DFT results

monoclinic (P21/c) ZrO2 (clamped to the polar phase's (001) plane at +1% biaxial strain, in its own lowest orientation) was studied in HSE06 on r2SCAN+rVV10 geometries (remark: not checked against measurements), where its theoretical band gap equals 5.26 eV.

Within transition-state theory on rev-vdW-DF2//r2SCAN+rVV10, the reaction CH3* + H* → CH4(g) (recombinative desorption) at two neighbouring top atoms (Si-CH3 and Ge-H) on otherwise H-covered Si(111) (1.15 nm² cell) (remark: r2SCAN+rVV10 missed its lab check on barriers; a state with two lone dangling bonds may have a lower, spin-polarized form) is found to have a log10 of the rate constant of crossing the barrier in s⁻¹ (400 °C) of -5.5, a log10 of the rate constant of crossing the barrier in s⁻¹ (600 °C) of -1.2, a log10 of the rate constant of crossing the barrier in s⁻¹ (800 °C) of 1.5 and a log10 of the rate constant of crossing the barrier in s⁻¹ (1000 °C) of 3.4.

Within ωB97X-D3(BJ), the gas-phase proton-transfer reaction BCl₃ + H₂O₂ → BCl₂OOH + HCl is found to have a reaction entropy at 298 K and 1 bar of -6.3 J/(mol K) and a zero-point contribution to the reaction enthalpy of -7.6 kJ/mol.

Within scalar-relativistic r2SCAN, the Sc + Bi system (two neutral atoms in free space) (pair energy minus the sum of the isolated-atom energies, lowest state found) (remark: not checked against measurements; lacks spin-orbit coupling, which matters here) is found to have an interaction energy (1.1 Å apart) of 136.0 eV, an interaction energy (1.2 Å apart) of 92.89 eV, an interaction energy (1.3 Å apart) of 63.58 eV, an interaction energy (1.4 Å apart) of 42.99 eV, an interaction energy (1.5 Å apart) of 29.07 eV and an interaction energy (1.6 Å apart) of 19.66 eV.